At the optB88-vdW//r²SCAN+rVV10 level, the reaction O-H* + Y(MeCp)3 → O-Y(MeCp)2* + MeCpH (Y(MeCp)3 = tris(methylcyclopentadienyl)yttrium) at a full inhibitor layer of butanethiol (bound by BuSH + OH* → C4H9S* + H2O; 3.3 per nm²), less one molecule per cell, on non-crystalline HfO2 with 6.7 surface OH groups per square nanometer (1.19 nm² supercell) (remark: not checked against measurements; an unconfirmed saddle; one patch of a glass that a learned potential made) shows a transition-state energy relative to the separated reactants of -0.94 eV, an activation barrier from the adsorbed state of 0.71 eV and an increase in TS energy caused by the inhibitor, relative to the uninhibited surface, each at its best site of 0.20 eV.